rev-vdW-DF2 gives the band of the Si-O stretch of OH bonded to Si (mixed with the motion of the slab's own bonds; the lower in wavenumber of 2 such; 2 modes per cell) at the reacting site after the step O-H* + SiMe3(NC4H8) → O-SiMe2(NC4H8)* + CH4 on α-cristobalite SiO2(101) with 4.9 single silanols per nm² (1.6 nm² cell) (remark: the product may have lower forms) an average length of the bonds undergoing the stretching vibration of 1.643 Å.